DFT-r2SCAN gives indium(III) arsenide (No. 216) (uniaxial tension along [100] superimposed on a constant hydrostatic tensile stress of 2 GPa, other stress components relaxed, stress and strain relative to the hydrostatic state) a transverse strain perpendicular to the loading direction and to [010] at 30% tensile strain of -5.7 %, a transverse strain perpendicular to the loading direction and to [010] at 32.5% tensile strain of -6.2 %, a transverse strain perpendicular to the loading direction and to [010] at 35% tensile strain of -6.7 %, a transverse strain perpendicular to the loading direction and to [010] at 37.5% tensile strain of -7.5 % and a transverse strain perpendicular to the loading direction and to [010] at 40% tensile strain of -8.6 %. DFT-r2SCAN predicts that niobium trialuminide (No. 139) (tI8 D0₂₂, stretched along [101] under uniaxial stress) has a transverse strain perpendicular to the loading direction and to [010] at 1% tensile strain of -0.1 %, a transverse strain perpendicular to the loading direction and to [010] at 2.5% tensile strain of -0.3 %, a transverse strain perpendicular to the loading direction and to [010] at 5% tensile strain of -0.5 %, a transverse strain perpendicular to the loading direction and to [010] at 7.5% tensile strain of -0.6 %, a transverse strain perpendicular to the loading direction and to [010] at 10% tensile strain of -0.8 % and a transverse strain perpendicular to the loading direction and to [010] at 12.5% tensile strain of -0.8 %. DFT-r2SCAN predicts that an ordered alloy with Mg on 1 of 8 In sites in InP (F-43m) (neutral In7MgP8 cell of symmetry F-43m, in tension along [111], other stresses relaxed) has a lateral strain ε$_{lat}$ parallel to [1$\bar{1}$0] at 1% axial extension of -0.3 %, a lateral strain ε$_{lat}$ parallel to [1$\bar{1}$0] at 2.5% axial extension of -0.7 %, a lateral strain ε$_{lat}$ parallel to [1$\bar{1}$0] at 5% axial extension of -1.3 %, a lateral strain ε$_{lat}$ parallel to [1$\bar{1}$0] at 7.5% axial extension of -1.9 %, a lateral strain ε$_{lat}$ parallel to [1$\bar{1}$0] at 10% axial extension of -2.3 % and a lateral strain ε$_{lat}$ parallel to [1$\bar{1}$0] at 12.5% axial extension of -2.5 %. DFT-r2SCAN predicts that ZrN (Fm-3m) (in tension along [111], other stresses relaxed) has a transverse strain perpendicular to the loading direction and to [1$\bar{1}$0] at 15% tensile strain of -3.2 % and a transverse strain perpendicular to the loading direction and to [1$\bar{1}$0] at 17.5% tensile strain of -3.5 %.